- Pt<sub>2</sub>NiAg in R-3m, rhombohedral: EAM (force field) shear modulus (Hill average) 54.04 GPa, Young's modulus (Hill average) 148.0 GPa, elastic constant C11 320.9 GPa, elastic constant C12 179.8 GPa, elastic constant C13 131.0 GPa, elastic constant C33 226.1 GPa